DFT results

Task: estimate the r²SCAN result for orthorhombic calcium dioxide in Immm (under 10 GPa).
Answer: lowest Γ-point phonon frequency excluding acoustic modes (imaginary reported as negative) 269.0 1/cm

Task: estimate the GGA-PBEsol result for Li4AgBr5 in R3m.
Answer: average volume per atom 25.4 Å3/atom